DFT results

chromium gallium carbide MAX phase, As_Ga, substituted fraction x = 1/8; HSE06 (remark: doubtful: it includes the strain energy of another functional's geometry); substitution energy E_sub -5.00 eV
LaHfAu2Ga2 [#187]; HSE06; DOS near EF (about ±0.2 eV) 0.590 states/eV per atom
Be2ZnTe3 [#9], (0 1 0) surface plane, film 12.2 angstroms in thickness; HISS+SOC; calculated smallest valence-to-conduction band gap at the same k-point 2.977 eV
Sc2Mn2CSi2 [#139], (1 0 0) surface plane, film 7.5 angstroms in thickness; HSE06; magnetization M 1.07 μB/atom